Calculated properties

[AM05] Fe4Ni [C2/m], (100) surface, 5.7 Å film: work function Φ = 3.80 eV
[DFT (LDA)] Hf1 N1 Ti1(100) surface [Pmn21, no. 31], 7.8-Å-thick slab (remark: doubtful: it includes the strain energy of another functional's geometry): surface energy γ = 3.01 J m-2